{"formula": "β-trisilicon tetranitride", "case": "Al interstitial (Al_i), defects of charge +3 at 1×10²⁰ cm⁻³, 300 K, single-mode relaxation time approximation, no scattering by free electrons or holes", "xc": "PBEsol (partly with r2SCAN force constants) + T-matrix and Boltzmann transport", "remark": "the same calculation in r2SCAN missed its lab check on dopants that give free carriers; the defect's scattering is probably a little low; this method makes the pure crystal's conductivity far too high", "phonon frequency (below which 50% of the heat is carried) [THz]": 3.7, "phonon mean free path (below which 50% of the heat is carried) [nm]": 190}
{"formula": "IGZO", "sg": "R3m", "case": "substitutional P impurity at the O site (P_O), ordered structure, O site coordinated by 3 Ga and 1 Zn, -1 charge state, electron-phonon scattering neglected, defect concentration 1×10²⁰ cm⁻³, T = 300 K, RTA", "xc": "r2SCAN + T-matrix and Boltzmann transport", "remark": "this method missed its lab check on dopants that give free carriers; the defect's scattering is probably a little low; the real, disordered material conducts heat much less well", "phonon frequency (below which 50% of the heat is carried) [THz]": 1.3, "phonon mean free path (below which 50% of the heat is carried) [nm]": 290}
{"formula": "MgO", "sg": "Fm-3m", "case": "Pt on Mg's site, charge +2, no free-carrier scattering, 1e20 defects/cm³, 300 K, relaxation-time approximation", "xc": "PBEsol (partly with r2SCAN force constants) + T-matrix and Boltzmann transport", "remark": "the same calculation in r2SCAN missed its lab check on dopants that give free carriers; the defect's scattering is probably a little low", "phonon frequency (below which 50% of the heat is carried) [THz]": 7.0, "phonon mean free path (below which 50% of the heat is carried) [nm]": 19}
{"formula": "alpha-Al2O3", "sg": "R-3c", "case": "Sc on Al's site, neutral, 1e20 defects/cm³, 300 K, relaxation-time approximation", "xc": "r2SCAN + T-matrix and Boltzmann transport", "remark": "this method missed its lab check", "phonon frequency (below which 50% of the heat is carried) [THz]": 4.5, "phonon mean free path (below which 50% of the heat is carried) [nm]": 58}
{"formula": "cubic boron nitride", "case": "substitutional Al impurity at the B site (Al_B), neutral defects, 1 × 10²⁰ cm⁻³, 300 K, RTA", "xc": "PBEsol (partly with r2SCAN force constants) + T-matrix and Boltzmann transport", "remark": "the same calculation in r2SCAN missed its lab check", "phonon frequency (below which 50% of the heat is carried) [THz]": 7.0, "phonon mean free path (below which 50% of the heat is carried) [nm]": 420}
{"formula": "3C-carborundum", "case": "substitutional Pb impurity at the C site (Pb_C), neutral defects, 1 × 10²⁰ cm⁻³, 300 K, RTA", "xc": "HSE06 (partly with r2SCAN force constants) + T-matrix and Boltzmann transport", "remark": "the same calculation in r2SCAN missed its lab check", "phonon frequency (below which 50% of the heat is carried) [THz]": 6.0, "phonon mean free path (below which 50% of the heat is carried) [nm]": 110}
{"formula": "wurtzite gallium mononitride", "case": "substitutional Al impurity at the Ga site (Al_Ga), neutral defects, 1 × 10²⁰ cm⁻³, 300 K, RTA", "xc": "HSE06 (partly with r2SCAN force constants) + T-matrix and Boltzmann transport", "remark": "the same calculation in r2SCAN missed its lab check", "phonon frequency (below which 50% of the heat is carried) [THz]": 2.5, "phonon mean free path (below which 50% of the heat is carried) [nm]": 730}
{"formula": "cubic aluminium arsenide", "case": "vacancy on As's site, defects of charge +1 at 1×10²⁰ cm⁻³, 300 K, single-mode relaxation time approximation, no scattering by free electrons or holes", "xc": "HSE06 (partly with r2SCAN force constants) + T-matrix and Boltzmann transport", "remark": "the same calculation in r2SCAN missed its lab check on dopants that give free carriers; the defect's scattering is probably a little low; a lower structure may have been missed; this charge state may not be the stable one; rough, as an atom is too loosely held to be harmonic", "phonon frequency (below which 50% of the heat is carried) [THz]": 2.5, "phonon mean free path (below which 50% of the heat is carried) [nm]": 36}
{"formula": "beta-Ga2O3", "sg": "C2/m", "case": "As on O's site, threefold (two tetrahedral Ga neighbors) O site, charge +1, no free-carrier scattering, 1e20 defects/cm³, 300 K, relaxation-time approximation", "xc": "r2SCAN + T-matrix and Boltzmann transport", "remark": "this method missed its lab check on dopants that give free carriers; the defect's scattering is probably a little low", "phonon frequency (below which 50% of the heat is carried) [THz]": 1.9, "phonon mean free path (below which 50% of the heat is carried) [nm]": 76}
{"formula": "ZB indium monophosphide", "case": "vacancy on P's site, defects of charge +3 at 1×10²⁰ cm⁻³, 300 K, single-mode relaxation time approximation, no scattering by free electrons or holes", "xc": "HSE06 (partly with r2SCAN force constants) + T-matrix and Boltzmann transport", "remark": "the same calculation in r2SCAN missed its lab check on dopants that give free carriers; the defect's scattering is probably a little low; a lower structure may have been missed; this charge state may not be the stable one", "phonon frequency (below which 50% of the heat is carried) [THz]": 0.78, "phonon mean free path (below which 50% of the heat is carried) [nm]": 530}
{"formula": "cubic indium sesquioxide", "case": "substitutional vanadium impurity at the In site, In(C2) site, q = +2, without phonon-carrier scattering, n_def = 1e20 cm⁻³, T = 300 K, RTA", "xc": "r2SCAN + T-matrix and Boltzmann transport", "remark": "this method missed its lab check on dopants that give free carriers; the defect's scattering is probably a little low", "phonon frequency (below which 50% of the heat is carried) [THz]": 1.3, "phonon mean free path (below which 50% of the heat is carried) [nm]": 130}
{"formula": "zinc-blende gallium monoarsenide", "case": "substitutional Cu impurity at the Ga site (Cu_Ga), defects of charge -2 at 1×10²⁰ cm⁻³, 300 K, single-mode relaxation time approximation, no scattering by free electrons or holes", "xc": "HSE06 (partly with r2SCAN force constants) + T-matrix and Boltzmann transport", "remark": "the same calculation in r2SCAN missed its lab check on dopants that give free carriers; the defect's scattering is probably a little low; the change in the bonds probably reaches beyond the atoms calculated", "phonon frequency (below which 50% of the heat is carried) [THz]": 1.6, "phonon mean free path (below which 50% of the heat is carried) [nm]": 230}
{"formula": "carbon", "sg": "Fd-3m", "case": "La on a lattice site (La_C), defects of charge +1 at 1×10²⁰ cm⁻³, 300 K, single-mode relaxation time approximation, no scattering by free electrons or holes", "xc": "HSE06 (partly with r2SCAN force constants) + T-matrix and Boltzmann transport", "remark": "the same calculation in r2SCAN missed its lab check on dopants that give free carriers; from a small supercell, whose images affect the defect strongly", "phonon frequency (below which 50% of the heat is carried) [THz]": 12, "phonon mean free path (below which 50% of the heat is carried) [nm]": 120}
{"formula": "wurtzite aluminium nitride", "case": "substitutional Zn impurity at the Al site (Zn_Al), defects of charge -1 at 1×10²⁰ cm⁻³, 300 K, single-mode relaxation time approximation, no scattering by free electrons or holes", "xc": "PBEsol (partly with r2SCAN force constants) + T-matrix and Boltzmann transport", "remark": "the same calculation in r2SCAN missed its lab check on dopants that give free carriers; the defect's scattering is probably a little low", "phonon frequency (below which 50% of the heat is carried) [THz]": 3.3, "phonon mean free path (below which 50% of the heat is carried) [nm]": 330}
{"formula": "cubic boron monoarsenide", "sg": "F-43m", "case": "substitutional Fe impurity at the B site (Fe_B), charge state q = 0, spin S = 1/2, defect density 1×10²⁰ cm⁻³, relaxation time approximation at 300 K", "xc": "r2SCAN + T-matrix and Boltzmann transport", "remark": "this method missed its lab check; leaves out scattering by the defect's spin or reorientation; rough, as its spin state depends on the k-points", "phonon frequency (below which 50% of the heat is carried) [THz]": 5.4, "phonon mean free path (below which 50% of the heat is carried) [nm]": 71}
{"formula": "zinc-blende indium monoarsenide", "sg": "F-43m", "case": "substitutional Sn impurity at the In site (Sn_In), defects of charge +1 at 1×10²⁰ cm⁻³, 300 K, single-mode relaxation time approximation, no scattering by free electrons or holes", "xc": "r2SCAN + T-matrix and Boltzmann transport", "remark": "this method missed its lab check on dopants that give free carriers; the defect's scattering is probably a little low; the host's gap nearly or wholly closes in this functional", "phonon frequency (below which 50% of the heat is carried) [THz]": 1.1, "phonon mean free path (below which 50% of the heat is carried) [nm]": 400}